Computed values

Task: estimate the r2SCAN result for Sr6MgRu2O12 (C2/m).
Answer: mean electron mass 6.90 electron masses

Task: estimate the r2SCAN+U result for SrV(BO3)2 (P-1).
Answer: mean electron mass 4.70 electron masses

Task: estimate the r2SCAN result for Fr2Pu2O7 (C2/m).
Answer: mean electron mass 9.40 electron masses

Q: What does r2SCAN give for Al$_{6}$F$_{21}$NaRb$_{2}$ (C2, No. 5)?
A: The mean electron mass is 0.56 electron masses.